First-principles data

Task: estimate the rev-vdW-DF2 result for BN (space group Fmm2).
Answer: longest distance from N to its first shell of neighbours 1.450 Å